Simulation summary

With rev-vdW-DF2, we obtain for NO adsorbed on Ru(0001) precovered with 1.3 dmpd per nm² (1.59 nm² cell, dmpd: 2,4-dimethylpentadienyl) a shortest N-Ru distance (adsorbate N, surface Ru) of 2.03 Å and a d(N–O) in the adsorbate of 1.24 Å. With rev-vdW-DF2, we obtain for N2 on Al/Ru-terminated RuAl(110) a shortest N-Ru distance (adsorbate N, surface Ru) of 1.97 Å and an intramolecular N–N bond length of the adsorbed species of 1.12 Å.